Calculated properties

rev-vdW-DF2 run on Al-terminated Al3Ti(110) surface with one Al atom at 1.1 Å depth replaced by Pd finished: Δz of Pd from the topmost clean-surface atoms (positive outward) = -1.15 Å, off-center displacement of Pd = 0.04 Å, shortest d(Pd–Al) = 2.68 Å, shortest d(Pd–Ti) = 2.81 Å, AIM atomic charge q_Pd = -1.67 e, maximum relaxation distance of any host atom = 0.12 Å